DFT results

gaseous AlH(OH)⁺, singlet, cation of: hydrido(hydroxo)aluminium by ωB97X-D3(BJ) -> centre-to-ligand Al–H distance 1.540 Å, distance between the aluminum and oxygen atoms 1.595 Å, bond angle ∠(H–Al–O) 180 degrees
gaseous AlH(NiPr2), name: (diisopropylamido)hydridoaluminium by ωB97X-D3(BJ) -> centre-to-ligand Al–H distance 1.610 Å, distance between the aluminum and nitrogen atoms 1.787 Å, bond angle ∠(H–Al–N) 115 degrees
gaseous AlH2Ph⁻, doublet, anion of: dihydrido(phenyl)aluminium by ωB97X-D3(BJ) -> centre-to-ligand Al–H distance 1.632 Å, centre-to-ligand Al–C distance 2.008 Å, bond angle ∠(C–Al–H) 110 degrees, angle subtended at Al by two H atoms 114 degrees
gaseous AlH2(NCO)⁻, doublet, anion of: dihydrido(isocyanato)aluminium by ωB97X-D3(BJ) -> centre-to-ligand Al–H distance 1.626 Å, distance between the aluminum and nitrogen atoms 1.885 Å, angle subtended at Al by two H atoms 113 degrees, bond angle ∠(H–Al–N) 107 degrees
gaseous AlH(nBu)⁺, singlet, cation of: butylhydridoaluminium by ωB97X-D3(BJ) -> centre-to-ligand Al–H distance 1.555 Å, centre-to-ligand Al–C distance 1.914 Å, bond angle ∠(C–Al–H) 160 degrees
gaseous AlH3(AsH3), name: (arsine)trihydridoaluminium by ωB97X-D3(BJ) -> centre-to-ligand Al–H distance 1.594 Å, distance between the aluminum and arsenic atoms 2.598 Å, bond angle ∠(As–Al–H) 97 degrees, angle subtended at Al by two H atoms 119 degrees
gaseous AlHMe2⁻, doublet, anion of: hydridodimethylaluminium (DMAH) by ωB97X-D3(BJ) (remark: the ion is at best metastable) -> centre-to-ligand Al–H distance 1.643 Å, centre-to-ligand Al–C distance 2.018 Å, angle subtended at Al by two C atoms 110 degrees, bond angle ∠(C–Al–H) 111 degrees
gaseous AlH3(C2H4), name: (ethylene)trihydridoaluminium by ωB97X-D3(BJ) -> centre-to-ligand Al–H distance 1.590 Å, centre-to-ligand Al–C distance 2.562 Å, smallest C2H4-Al-H angle 96 degrees, largest C2H4-Al-H angle 97 degrees, minimum H-Al-H angle 118 degrees, maximum bond angle θ(H-Al-H) 119 degrees
gaseous AlH(OH2), name: aquahydridoaluminium by ωB97X-D3(BJ) (remark: a structure keeps a stray imaginary mode) -> centre-to-ligand Al–H distance 1.669 Å, distance between the aluminum and oxygen atoms 2.152 Å, bond angle ∠(H–Al–O) 81 degrees
gaseous AlH2(tBu)⁺, doublet, cation of: (tert-butyl)dihydridoaluminium by ωB97X-D3(BJ) -> centre-to-ligand Al–H distance 1.557 Å, centre-to-ligand Al–C distance 2.174 Å, bond angle ∠(C–Al–H) 109 degrees, angle subtended at Al by two H atoms 142 degrees
initial complex of SiHCl3 with AlI3 on the gas-phase ligand-exchange pathway to SiCl3I + AlHI2, singlet by ωB97X-D3(BJ) -> Al-H bond distance (bond that forms during the reaction) 3.24 Å, Mayer bond order of the Al–H bond formed in the reaction 0.00
gaseous [AlH2(OiPr)]2 by PBE0-D3(BJ) -> d(Al-H), centre to ligand 1.589 Å, d(Al-O), centre to ligand 1.846 Å, IAO atomic charge at the Al center 0.88 e, Bader charge of the central Al atom 2.37 e, M···M distance (M = central atom) 2.800 Å